## amorphous InZnO_x (In/Zn = 1/2), Zn atom (bonded to 4 O at 1.91 to 2.09 Å), undefected host, quenched structure no. 3
r2SCAN meta-GGA results
remark: such values missed their lab check; a learned potential made the glass
⁶⁷Zn quadrupole coupling C_Q (eQV_zz/h): 26.4 MHz
quadrupole asymmetry parameter η: 0.59

## GaSb (space group F-43m), in shear on (001) along [100], other stresses relaxed
r2SCAN meta-GGA results
energy increase ΔE relative to the unsheared crystal at 1.4% shear strain: 0.8 meV per atom
energy increase ΔE relative to the unsheared crystal at 3.5% shear strain: 4.8 meV per atom
energy increase ΔE relative to the unsheared crystal at 7% shear strain: 19.1 meV per atom
energy increase ΔE relative to the unsheared crystal at 10.5% shear strain: 42.5 meV per atom
energy increase ΔE relative to the unsheared crystal at 14% shear strain: 74.2 meV per atom
energy increase ΔE relative to the unsheared crystal at 17.5% shear strain: 113.0 meV per atom

## (110)-oriented silicon with hydrogen surface termination outside the reaction site, band of the bend of SiH bonded to three Si (4 modes per cell) beside the reacting site before the step BH3(g) → BH2* + H* (at two bonded surface atoms (bare Si and bare Si)), slab model with a cell area of 1.3 nm²
DFT (PBEsol) results
remark: not checked against measurements
infrared intensity per cell for polarization perpendicular to the surface: 1.8 km/mol

## Ru (space group P63/mmc), in tension along [2-1-13], other stresses relaxed
r2SCAN meta-GGA results
Young's modulus E in the linear elastic regime: 530 GPa

## theta-Al2O3, Al vacancy defect next to the H interstitial, charge -1, spin 1/2, on the Al site with 4 O at a mean 1.77 Å, about Cs symmetry, nucleus: Al with 4 O at 1.73 to 1.79 Å, 3.19 Å from the atom with the most spin
PBEsol on HSE06 geometries results
remark: the isotropic part lacks core polarization
isotropic hyperfine parameter a for ²⁷Al: -0.84 MHz
b(²⁷Al) = (A_∥ − A_iso)/2: 0.48 MHz

## O-site Cl dopant in amorphous InGaZnO (In/Ga/Zn = 1/1/2), where the removed O had bonds to Zn (1.98 and 2.13 Å) and In (2.11 and 2.21 Å)
r2SCAN meta-GGA results
remark: a learned potential made the glass; not checked against measurements; one site in one model; includes a lasting rearrangement of the glass
Fermi level, counted upwards from the conduction band minimum, at which the ion takes two electrons and parts into a neutral O vacancy and a distant ion (charge +1): 0.79 eV

## amorphous La2O3 network, reaction La-O + CH3OH → La-OCH3 + H-O of one molecule with one La-O bond, at one 2.36 Å bond picked for a low transition state, with the attacked La bonded to 6 O, and the leaving O to 4 La at angles of 98°, 102° and 103° to the bond, before the molecule comes
r2SCAN+rVV10 results
remark: a learned potential made the glass
Bader charge on La at the site of attack: 2.07 e
leaving O Bader charge: -1.38 e

## ZnSe (space group F-43m) doped with 3.4×10²⁰ cm⁻³ Cl occupying 1.56% of the Se sublattice, periodic impurity array (q = 0), undoped r2SCAN latt. params., site sym. -43m
r2SCAN meta-GGA results
remark: not checked against measurements
average first-shell distance around chlorine: 2.611 Å
displacement Δr of Cl relative to the host lattice site: 0.00 Å
mean NN distance d_NN of the replaced atom (undoped host): 2.454 Å

## amorphous InGaO_x (In/Ga = 1/2), Ga atom (bonded to 4 O; 3.09 Å from the defect) at interstitial H (charge +1; as a hydroxyl; nearest metals Ga at 2.4 Å, In at 2.6 Å, Ga at 3.1 Å, Ga at 3.2 Å and In at 3.2 Å)
r2SCAN meta-GGA results
remark: such values missed their lab check; a learned potential made the glass; includes a lasting rearrangement of the glass
⁷¹Ga NMR quadrupolar coupling parameter C_Q: -24.6 MHz
quadrupole asymmetry parameter η: 0.80

## Ta(NMe2)5 adsorbed on bare β-Si3N4(0001), coverage 0.67 per nm², reacted: split into TaC8H23N4 (on N and Si), H (on N) and C2H6N (on Si), 1 Ta-N and 1 C-H bonds opened
RPBE-D3//r2SCAN+rVV10 results
remark: not checked against measurements; the surface is metastable, as it has a lower form; other products may be lower
reactive adsorption energy relative to the gas-phase molecule (negative = exothermic): -4.83 eV

## bare GaP(110), etch step NF3(g) → F (on 1 Ga) + NF2 (on 1 P) (NF3 breaking its N-F bond), 1.25 nm² cell
HSE06-D3(BJ)//r2SCAN+rVV10 results
remark: not checked against measurements
E_ads of the reactant prior to reaction (more negative = stronger binding): -0.20 eV
ΔE_rxn (separated reactants → product): -2.18 eV

## α-cristobalite SiO2(101) with 4.9 single silanols per nm², band of the C-C stretch of CH3 bonded to C (the lower in wavenumber of 2 such; one mode per cell) at the reacting site after the step O-H* + Ru(EtCp)(dmpd) → O-Ru(dmpd)* + EtCpH (dmpd = 2,4-dimethylpentadienyl), 1.6 nm² cell
DFT (PBEsol) results
remark: not checked against measurements; the product may have lower forms; rough, from few k-points
I_IR per cell (in-plane, x + y): 5.9 km/mol

## paired Re_Mo and O_Se substitutionals at adjacent sites in free-standing monolayer 2H-MoSe2
rev-vdW-DF2 results
remark: a lower bound, as the guest's own compounds aren't counted; not checked against measurements
ΔE_f(D⁰) for Mo-rich growth, with hcp Re and O2 gas as the Re and O reservoirs: -0.62 eV
ΔE_f(D⁰) for Se-rich growth, with hcp Re and O2 gas as the Re and O reservoirs: -1.54 eV

## ReI4 + I⁺ + 2e⁻ channel in the electron ionization of gas-phase ReI5
CCSD(T)//ωB97X-D3(BJ) results
remark: not checked against measurements; includes a large, rough spin-orbit shift
0 K thermochemical limit for the reaction: 11.59 eV

## conversion of adsorbed HCOOH to adsorbed CHOH plus adsorbed oxygen on Rh(111) covered beforehand by 1.3 hfac per nm², 1.57 nm² cell, hfac: hexafluoroacetylacetonate
rev-vdW-DF2 results
remark: this method missed its lab check on clean surfaces' barriers; the barrier may be too high, as the path starts above the reactants' lowest state
barrier height from the adsorbed reactant to the transition state: 1.04 eV
transition-state energy relative to the separately adsorbed products: 0.88 eV

## V-doped β-Ga2O3 (C2/m, 8.33% of Ga sites substituted, 3.2×10²¹ cm⁻³), periodically repeated neutral dopants, site with 6 O neighbors, r2SCAN lattice constants of the pristine host, no SOC
HSE06 on r2SCAN geometries results
remark: not checked against measurements
proportion of the CBM wavefunction residing on V: 1.6 %
conduction-band-edge spin splitting ΔE_c (minority − majority): 0.020 eV